Within r2SCAN, an O atom (bonded to 3 Ga; 3.11 Å from the defect) at an O vacancy holding one H (charge +1; as H on metal; the missing O was bonded to 3 Ga; nearest metals Ga at 1.7 Å, Ga at 1.9 Å, Ga at 2.8 Å, Ga at 2.9 Å and Ga at 3.2 Å) in glassy Ga2O3 (remark: such values missed their lab check; a learned potential made the glass) is found to have a quadrupole coupling C_Q of ¹⁷O of 6.17 MHz and a field-gradient asymmetry η of 0.28. An O atom (bonded to 4 Zn; 3.07 Å from the defect) at interstitial H (charge -1; as a hydroxyl; nearest metals Zn at 2.4 Å, Zn at 2.4 Å, In at 2.6 Å, In at 2.7 Å and Zn at 2.7 Å) in amorphous In-Zn oxide (In:Zn = 1:2) was studied in r2SCAN (remark: such values missed their lab check; a learned potential made the glass; it may ionize in a larger cell; metals trap two of the electrons, and in HSE06 such forms are almost never as stable as charge +1; includes a lasting rearrangement of the glass), where its quadrupole coupling C_Q of ¹⁷O equals -1.61 MHz and its field-gradient asymmetry η equals 0.52. Within r2SCAN, an O atom (bonded to 1 In and 3 Zn; 2.93 Å from the defect) at an O vacancy with one H 2.7 Å away (charge -1; as H on metal; the missing O was bonded to 1 In, 1 Ga and 1 Zn; the metals nearest to the vacant site are Ga at 1.6 Å, Zn at 1.7 Å, In at 2.3 Å, Zn at 3.2 Å and Zn at 3.7 Å) in amorphous mixed oxide of indium, gallium and zinc in the atomic proportions 5:1:6 (remark: such values missed their lab check; a learned potential made the glass; it may ionize in a larger cell; metals trap two of the electrons, and in HSE06 such forms are almost never as stable as charge +1) is found to have a quadrupole coupling C_Q of ¹⁷O of 1.33 MHz and a field-gradient asymmetry η of 0.49. An O atom (bonded to 1 In and 2 Ga; to 1 In and 3 Ga without the defect; 3.19 Å from the defect) at an O vacancy (charge 0; the missing O was bonded to 1 In, 1 Ga and 1 Zn; nearest metals Ga at 1.5 Å, In at 1.6 Å, Zn at 2.2 Å, Ga at 3.3 Å and Ga at 3.6 Å) in amorphous In-Ga-Zn oxide (In:Ga:Zn = 1:4:1) was studied in LAK on r²SCAN geometries (remark: such values missed their lab check; a learned potential made the glass), where its quadrupole coupling C_Q of ¹⁷O equals 3.40 MHz. An O atom (bonded to 2 In and 2 Ga; 3.66 Å from the defect) at an O vacancy (charge +2; the missing O was bonded to 1 In, 1 Ga and 1 Zn; nearest metals In at 2.1 Å, Ga at 2.4 Å, Zn at 2.7 Å, Ga at 3.6 Å and Ga at 3.7 Å) in InGaZnO4 (amorphous, quench rate = 3 K/ps) was studied in LAK on r²SCAN geometries (remark: such values missed their lab check; a learned potential made the glass; includes a lasting rearrangement of the glass), where its quadrupole coupling C_Q of ¹⁷O equals 3.84 MHz. An O atom (bonded to 2 In, 1 Ga and 1 Zn; 2.94 Å from the defect) at interstitial H (charge -1; as a hydroxyl; nearest metals Zn at 2.5 Å, Zn at 2.8 Å, In at 2.8 Å, In at 2.8 Å and Zn at 2.8 Å) in amorphous mixed oxide of indium, gallium and zinc in the atomic proportions 5:1:3 was studied in LAK on r²SCAN geometries (remark: such values missed their lab check; a learned potential made the glass; it may ionize in a larger cell; metals trap two of the electrons, and in HSE06 such forms are almost never as stable as charge +1; includes a lasting rearrangement of the glass), where its quadrupole coupling C_Q of ¹⁷O equals -2.06 MHz. Within r2SCAN, an O atom (bonded to 2 In, 1 Ga and 1 Zn at 1.89 to 2.25 Å) in amorphous mixed oxide of indium, gallium and zinc in the atomic proportions 2:1:3 (quenched sample no. 4, free of defects) (remark: such values missed their lab check; a learned potential made the glass) is found to have a quadrupole coupling C_Q of ¹⁷O of -4.11 MHz and a field-gradient asymmetry η of 0.51. Within r2SCAN, an O atom (of a hydroxyl; neighbours Zn at 2.08 Å (which has 4 O), Zn at 2.11 Å (4 O), In at 2.13 Å (5 O); H at 0.988 Å; 0.99 Å from the defect) at interstitial H (charge +1; as a hydroxyl; nearest metals Zn at 2.4 Å, Zn at 2.6 Å, Ga at 2.6 Å, In at 2.8 Å and Ga at 2.8 Å) in amorphous In-Ga-Zn oxide (In:Ga:Zn = 1:1:2) (remark: such values missed their lab check; a learned potential made the glass) is found to have a quadrupole coupling C_Q of ¹⁷O of -4.81 MHz and a field-gradient asymmetry η of 0.18. Within r2SCAN, an O atom (bonded to 1 In and 2 Ga at 1.88 to 2.13 Å) in amorphous mixed oxide of indium, gallium and zinc in the atomic proportions 2:3:1 (quenched sample no. 5, free of defects) (remark: such values missed their lab check; a learned potential made the glass) is found to have a quadrupole coupling C_Q of ¹⁷O of 5.94 MHz and a field-gradient asymmetry η of 0.26. Within r2SCAN, an O atom (bonded to 1 In, 1 Ga and 2 Zn; to 2 In, 1 Ga and 2 Zn without the defect; 2.73 Å from the defect) at interstitial H (charge -1; as H on metal; nearest metals Zn at 1.7 Å, In at 1.8 Å, Zn at 2.8 Å, Ga at 3.1 Å and In at 3.2 Å) in amorphous In-Ga-Zn oxide (In:Ga:Zn = 3:1:1) (remark: such values missed their lab check; a learned potential made the glass; usually not the lowest form at this charge) is found to have a quadrupole coupling C_Q of ¹⁷O of 3.07 MHz and a field-gradient asymmetry η of 0.42. An O atom (bonded to 2 Ga and 1 Zn; 2.87 Å from the defect) at an O vacancy holding two H (charge 0; as two H on metals; the missing O was bonded to 2 Ga and 2 Zn; nearest metals Zn at 1.9 Å, Ga at 2.0 Å, Ga at 2.1 Å, Zn at 2.4 Å and Zn at 3.4 Å) in amorphous mixed oxide of indium, gallium and zinc in the atomic proportions 1:3:2 was studied in r2SCAN (remark: such values missed their lab check; a learned potential made the glass), where its quadrupole coupling C_Q of ¹⁷O equals 4.57 MHz and its field-gradient asymmetry η equals 0.46. Within HSE06 on r²SCAN geometries, an O atom (bonded to 2 In and 1 Ga; 2.90 Å from the defect) at an O vacancy holding one H (charge +1; as H on metal; the missing O was bonded to 1 In and 2 Ga; nearest metals Ga at 1.6 Å, Ga at 2.8 Å, In at 2.8 Å, In at 2.9 Å and Zn at 3.2 Å) in amorphous mixed oxide of indium, gallium and zinc in the atomic proportions 1:2:1 (remark: such values missed their lab check; a learned potential made the glass) is found to have a quadrupole coupling C_Q of ¹⁷O of 4.87 MHz. An O atom (bonded to 2 Ga and 2 Zn; 3.16 Å from the defect) at interstitial H (charge -1; as a hydroxyl; nearest metals Ga at 2.5 Å, Zn at 2.6 Å, Zn at 2.7 Å, Ga at 2.7 Å and Ga at 3.6 Å) in gallium zinc oxide (amorphous, 1 Ga per 1 Zn) was studied in LAK on r²SCAN geometries (remark: such values missed their lab check; a learned potential made the glass; metals trap two of the electrons; includes a lasting rearrangement of the glass; the sign means little, as η is near 1), where its quadrupole coupling C_Q of ¹⁷O equals -1.79 MHz. Within HSE06 on r²SCAN geometries, an O atom (bonded to 2 In and 2 Ga; 2.72 Å from the defect) at an O vacancy holding one H (charge -1; as H on metal; the missing O was bonded to 2 In and 2 Ga; nearest metals Ga at 1.6 Å, Ga at 1.7 Å, In at 2.5 Å, In at 2.9 Å and In at 3.5 Å) in amorphous mixed oxide of indium, gallium and zinc in the atomic proportions 3:2:1 (remark: such values missed their lab check; a learned potential made the glass; metals trap two of the electrons, and in HSE06 such forms are almost never as stable as charge +1; includes a lasting rearrangement of the glass; the sign means little, as η is near 1) is found to have a quadrupole coupling C_Q of ¹⁷O of 2.37 MHz. Within r2SCAN, an O atom (bonded to 3 Ga and 1 Zn; to 2 Ga and 1 Zn without the defect; 3.47 Å from the defect) at interstitial H (charge -1; as a hydroxyl; nearest metals Zn at 2.4 Å, Ga at 2.4 Å, Ga at 2.4 Å, Zn at 2.5 Å and Ga at 2.6 Å) in gallium zinc oxide (amorphous, 2 Ga per 1 Zn) (remark: such values missed their lab check; a learned potential made the glass; metals trap two of the electrons; includes a lasting rearrangement of the glass) is found to have a quadrupole coupling C_Q of ¹⁷O of -1.79 MHz and a field-gradient asymmetry η of 0.69. An O atom (bonded to 3 In; 3.53 Å from the defect) at an O vacancy (charge 0; the missing O was bonded to 4 In; nearest metals In at 1.6 Å, In at 1.9 Å, In at 2.0 Å, In at 2.7 Å and In at 3.6 Å) in amorphous mixed oxide of indium, gallium and zinc in the atomic proportions 4:1:1 was studied in HSE06 on r²SCAN geometries (remark: such values missed their lab check; a learned potential made the glass), where its quadrupole coupling C_Q of ¹⁷O equals 3.91 MHz. Within LAK on r²SCAN geometries, an O atom (bonded to 3 In; 3.40 Å from the defect) at an O vacancy with one H 3.3 Å away (charge -1; as H on metal; the missing O was bonded to 3 In; the metals nearest to the vacant site are In at 1.4 Å, In at 1.9 Å, In at 2.3 Å, In at 3.1 Å and In at 3.8 Å) in glassy In2O3 (remark: such values missed their lab check; a learned potential made the glass; metals trap two of the electrons, and in HSE06 such forms are almost never as stable as charge +1) is found to have a quadrupole coupling C_Q of ¹⁷O of 5.07 MHz. Within r2SCAN, an O atom (bonded to 3 Ga at 1.85 to 1.90 Å) in indium gallium oxide (amorphous, 1 In per 5 Ga) (quenched sample no. 8, free of defects) (remark: such values missed their lab check; a learned potential made the glass) is found to have a quadrupole coupling C_Q of ¹⁷O of 5.33 MHz and a field-gradient asymmetry η of 0.55. Within r2SCAN, an O atom (bonded to 3 In at 2.03 to 2.17 Å) in indium zinc oxide (amorphous, 5 In per 1 Zn) (quenched sample no. 5, free of defects) (remark: such values missed their lab check; a learned potential made the glass) is found to have a quadrupole coupling C_Q of ¹⁷O of 5.45 MHz and a field-gradient asymmetry η of 0.41. Within HSE06 on r²SCAN geometries, an O atom (bonded to 3 In; 3.33 Å from the defect) at an O vacancy holding two H (charge 0; as two H on metals; the missing O was bonded to 4 In; nearest metals In at 2.2 Å, In at 2.2 Å, In at 2.3 Å, In at 2.4 Å and Ga at 3.7 Å) in indium gallium oxide (amorphous, 2 In per 1 Ga) (remark: such values missed their lab check; a learned potential made the glass) is found to have a quadrupole coupling C_Q of ¹⁷O of 4.45 MHz. An O atom (bonded to 2 In and 2 Zn; 3.09 Å from the defect) at an O vacancy with one H 3.7 Å away (charge -1; as H on metal; the missing O was bonded to 1 In and 2 Zn; the metals nearest to the vacant site are Zn at 1.7 Å, In at 1.8 Å, Zn at 1.8 Å, Zn at 3.0 Å and In at 3.4 Å) in amorphous In-Zn oxide (In:Zn = 2:1) was studied in LAK on r²SCAN geometries (remark: such values missed their lab check; a learned potential made the glass; it may ionize in a larger cell; metals trap two of the electrons, and in HSE06 such forms are almost never as stable as charge +1), where its quadrupole coupling C_Q of ¹⁷O equals 4.29 MHz. An O atom (neighbours Zn at 1.88 Å (which has 4 O), Zn at 1.89 Å (4 O), Zn at 1.92 Å (3 O), Zn at 2.37 Å (4 O); 2.66 Å from the defect) at interstitial H (charge -1; as H on metal; nearest metals Zn at 1.7 Å, Zn at 1.7 Å, Zn at 3.1 Å, Zn at 3.1 Å and Zn at 3.3 Å) in amorphous mixed oxide of indium, gallium and zinc in the atomic proportions 1:3:6 was studied in r2SCAN (remark: such values missed their lab check; a learned potential made the glass; usually not the lowest form at this charge), where its quadrupole coupling C_Q of ¹⁷O equals 2.26 MHz and its field-gradient asymmetry η equals 0.33. An O atom (bonded to 3 In and 1 Zn; 3.78 Å from the defect) at interstitial H (charge +1; as a hydroxyl; nearest metals Zn at 2.3 Å, Zn at 2.4 Å, In at 2.5 Å, In at 2.7 Å and Zn at 2.9 Å) in indium zinc oxide (amorphous, 1 In per 5 Zn) was studied in r2SCAN (remark: such values missed their lab check; a learned potential made the glass), where its quadrupole coupling C_Q of ¹⁷O equals 2.49 MHz and its field-gradient asymmetry η equals 0.71. Within LAK on r²SCAN geometries, an O atom (neighbours Ga at 1.81 Å (which has 3 O), Ga at 1.85 Å (4 O), Zn at 1.92 Å (3 O); 2.54 Å from the defect) at an O vacancy (charge 0; the missing O was bonded to 3 Ga and 1 Zn; nearest metals Ga at 1.6 Å, Ga at 1.7 Å, Ga at 2.1 Å, Zn at 2.4 Å and Ga at 3.1 Å) in gallium zinc oxide (amorphous, 1 Ga per 2 Zn) (remark: such values missed their lab check; a learned potential made the glass) is found to have a quadrupole coupling C_Q of ¹⁷O of 5.61 MHz and a field-gradient asymmetry η of 0.24. Within HSE06 on r²SCAN geometries, an O atom (bonded to 3 In; 3.61 Å from the defect) at an O vacancy (charge +2; the missing O was bonded to 2 In and 1 Ga; nearest metals Ga at 1.3 Å, In at 2.4 Å, In at 2.5 Å, Zn at 2.9 Å and In at 3.3 Å) in amorphous mixed oxide of indium, gallium and zinc in the atomic proportions 10:1:1 (remark: such values missed their lab check; a learned potential made the glass; includes a lasting rearrangement of the glass) is found to have a quadrupole coupling C_Q of ¹⁷O of 3.86 MHz. An O atom (bonded to 2 Ga and 2 Zn at 1.90 to 2.11 Å) in gallium zinc oxide (amorphous, 5 Ga per 1 Zn) (quenched sample no. 8, free of defects) was studied in HSE06 on r²SCAN geometries (remark: such values missed their lab check; a learned potential made the glass), where its quadrupole coupling C_Q of ¹⁷O equals 2.59 MHz. An O atom (bonded to 3 In and 1 Zn; 2.93 Å from the defect) at an O vacancy (charge +2; the missing O was bonded to 2 In and 2 Zn; nearest metals Zn at 2.1 Å, In at 2.3 Å, Zn at 2.5 Å, In at 3.0 Å and In at 3.6 Å) in indium zinc oxide (amorphous, 1 In per 1 Zn) was studied in HSE06 on r²SCAN geometries (remark: such values missed their lab check; a learned potential made the glass; includes a lasting rearrangement of the glass), where its quadrupole coupling C_Q of ¹⁷O equals -3.48 MHz. An O atom (bonded to 2 In and 1 Ga at 1.86 to 2.14 Å) in indium gallium oxide (amorphous, 3 In per 1 Ga) (quenched sample no. 8, free of defects) was studied in r2SCAN (remark: such values missed their lab check; a learned potential made the glass), where its quadrupole coupling C_Q of ¹⁷O equals 5.07 MHz and its field-gradient asymmetry η equals 0.66. An O atom (bonded to 2 In and 2 Zn; 2.84 Å from the defect) at an O vacancy holding two H (charge +2; as one H on metal and a hydroxyl; the missing O was bonded to 2 In and 2 Zn; nearest metals In at 1.9 Å, Zn at 2.1 Å, Zn at 2.2 Å, Ga at 3.1 Å and In at 3.2 Å) in amorphous mixed oxide of indium, gallium and zinc in the atomic proportions 1:1:4 was studied in HSE06 on r²SCAN geometries (remark: such values missed their lab check; a learned potential made the glass), where its quadrupole coupling C_Q of ¹⁷O equals 2.15 MHz. Within HSE06 on r²SCAN geometries, an O atom (bonded to 2 In and 1 Ga; to 2 In and 2 Ga without the defect; 3.68 Å from the defect) at interstitial H (charge -1; as a hydroxyl; nearest metals Ga at 2.5 Å, Ga at 2.6 Å, In at 2.8 Å, In at 3.0 Å and In at 3.1 Å) in indium gallium oxide (amorphous, 1 In per 2 Ga) (remark: such values missed their lab check; a learned potential made the glass; metals trap two of the electrons, and in HSE06 such forms are almost never as stable as charge +1; includes a lasting rearrangement of the glass) is found to have a quadrupole coupling C_Q of ¹⁷O of 5.21 MHz.